- CoBO₃ [R3̄c, #167]: r2SCANh volume 8 Å3/atom